{"formula": "hexagonal NbN", "sg": "P-6m2", "case": "Os dissolved, rich limits from the elemental reference phases or the onset of spontaneous vacancy formation, neglecting secondary compound phases", "xc": "PBEsol on r²SCAN geometries", "remark": "the same calculation in r2SCAN missed its lab check", "equilibrium activation energy Q for diffusion via Nb vacancies in the Nb-rich limit, measured from its lowest-energy site [eV]": 6.02, "equilibrium E_a for Nb-vacancy-assisted diffusion from the ground-state site, N-rich [eV]": 3.35}